First-principles data

- MgGd3Ni14 (R3m): PBE+U volume per atom 13.9 Å³ per atom
- HgBr2 (P4_2/nmc), under biaxial strain of -3% in the (001) plane, other dimensions fixed: PET-MAD-S 1.6+D3(BJ) (machine-learned potential) elastic strain energy 7.432 meV per atom, average in-plane normal stress (+ tensile, − compressive) -1.310 GPa
- ordered In0.25Ga0.75N (Amm2), -1% isotropic strain within the (010) plane: PBE volume per atom 12.6 Å³ per atom
- LiPSe2 (Cc), +1.6% isotropic strain within the (100) plane: PBE distance from P to its farthest first-shell neighbor 2.375 Å, strain along the (100) plane normal -0.489 %
- SnGaCo2 (P4/mmm), external pressure of 3 GPa: LDA net magnetic moment μ 0.35 Bohr magnetons per atom
- CuCoTi2 (P4/mmm): PBEsol mean density of states in a window of roughly ±0.2 eV centred on EF 1.147 states/eV per atom, average Fermi velocity 2.748 10⁵ m/s
- PbZrBa2O6 (I4/m): PBEsol (remark: doubtful: the cell is unstable against strain in DFT) stiffness matrix element C11 226.9 GPa, stiffness matrix element C12 86.00 GPa, stiffness matrix element C13 91.71 GPa, stiffness matrix element C33 262.3 GPa, stiffness matrix element C44 -7.33 GPa, Voigt–Reuss–Hill shear modulus 29.38 GPa
- perovskite MoSrO3 (Pm-3m): PBE mean density of states in a window of roughly ±0.2 eV centred on EF 0.380 states/eV per atom, Voigt–Reuss–Hill shear modulus 82.58 GPa, Young's modulus E in the Hill approximation 215.2 GPa, stiffness matrix element C11 338.7 GPa, stiffness matrix element C12 103.5 GPa, stiffness matrix element C44 64.96 GPa [experiment: shear modulus 70 GPa (cubic perovskite)]
- ordered W0.5Mo0.5SeTe (Pm), +1% uniaxial strain parallel to [100]: rev-vdW-DF2 lattice parameter along the a axis 6.139 Å, unit-cell parameter b 3.392 Å, c 13.55 Å, ρ_calc 8.161 g cm⁻³, mean NN distance 2.645 Å, minimum first-shell distance around Se 2.537 Å
- Cu3NaOS (R3m): HSE06 calculated band gap Eg 3.26 eV
- AlScGaInO6 (R3), +1.5% uniaxial strain parallel to [0001]: PBE volume per atom 11.0 Å³ per atom
- Fe3Ag (Pm-3m): PET-OMat-S (machine-learned potential) longitudinal acoustic velocity (polycrystalline average) 4.412 km s⁻¹, transverse sound velocity vt of the polycrystalline aggregate 1.855 km s⁻¹, Debye temperature from elastic constants 262.9 K